First-principles data

| compound | symmetry | functional | density of states within about 0.2 eV of the Fermi energy [states/eV per atom] | mean carrier speed at the Fermi energy [10⁵ m/s] | G_VRH [GPa] | Hill Young's modulus E_H [GPa] | C11 [GPa] | C12 [GPa] |
|---|---|---|---|---|---|---|---|---|
| Y2AgSi | Fm-3m | DFT-r2SCAN | 0.716 | 3.183 | 33.63 | 88.32 | 110.8 | 62.77 |